According to PBE, Ti₂ZrHfGe₄ [Pmm2, orthorhombic] (2 + 2 superlattice) has a formation energy of -0.49 eV/atom.